First-principles data

interstitial fluorine at the coincidence-lattice interface between Si-terminated NiSi2(111) and Si-terminated 3C-SiC(111), most stable interstitial site that displaces no host atom, one solute atom per 1.13 nm², matched at 9:13 surface cells, rotated by 13.9°, SiC strained by 2.9% and 2.9% by r²SCAN (remark: not checked against measurements; an idealized interface, with no sites tried inside the SiC) => segregation energy from an interstitial site in bulk NiSi2 (negative if bound) -2.21 eV